crystal, symmetry, theory, "electrons per atom (filled shells, Rb 4p)", "band centre from the valence band top (filled shells, Rb 4p) [eV]", "electrons per atom (filled shells, Mn 3d)", "band centre from the valence band top (filled shells, Mn 3d) [eV]", "electrons per atom (filled shells, O 2p)", "band centre from the valence band top (filled shells, O 2p) [eV]"
Mn₃O₄Rb₂, "C2/c, No. 15", r2SCAN+U, 5.9, -11.44, 5.2, -2.83, 5.3, -3.25